B2 cobalt aluminide (Pm$\bar{3}$m, #221) was studied in a calculation of the electrons' pair interaction (RPA screening on LDA's bands, with Morel-Anderson retardation), where its μ* (ħω_ph = 25 meV) equals 0.09.